Computed values

According to HSEsol, the (110) surface of YScPt2 [Fm-3m] (4.8 Å film) has a WF of 3.13 eV. According to r²SCAN, a Fe₃Ni(0001) slab [R3̄m, rhombohedral] (slab thickness = 4.8 Å) has a WF of 4.09 eV. At the r²SCAN level, a Sc₄FeCo₃(1 0 0) slab [I4/mmm, tetragonal] (slab thickness = 4.3 Å) shows a WF of 3.41 eV. According to r²SCAN, a Sc₃P(0 1 0) slab [Pnma, orthorhombic] (slab thickness = 8.3 Å) has a WF of 3.24 eV. According to PBEsol, a (0001) thin film of Mn₂Bi₃ (around 9 Å in thickness) has a WF of 3.92 eV. At the PBEsol level, a TiVGe(0 0 1) slab [P4/nmm, tetragonal] (slab thickness = 14.0 Å) shows a WF of 3.40 eV. At the r²SCAN level, an YHfPt₄Ga₂(112̄0) slab [P6̄m2, hexagonal] (slab thickness = 10.7 Å) shows a WF of 4.29 eV. According to HSE06, a Sc₅In₂Al(1 0 0) slab [I4/mmm, tetragonal] (slab thickness = 4.5 Å) has a WF of 3.17 eV.